Calculated properties

compound	space group	case	functional	r_min(Au–Se), charge state q = +1 [Å]	Δr(Au) from the lattice site, q = +1 [Å]
2H-WSe2	P63/mmc	Au on W's site	r²SCAN+rVV10	2.47	0.55